Simulation summary

| compound | symmetry | case | method | remark | formation enthalpy [eV] |
|---|---|---|---|---|---|
| Zn₄Cd₃S₇ | No. 8 | neutral zinc vacancy defect (Vac_Zn) (site 2 of 4), 28-atom cell, from the pure elements | LDA | doubtful: it includes the strain energy of another functional's geometry | 4.27 |
| Pt₂NbMg | No. 123 | neutral niobium vacancy defect (Vac_Nb), 32-atom cell, from the pure elements | r2SCAN | doubtful | 2.70 |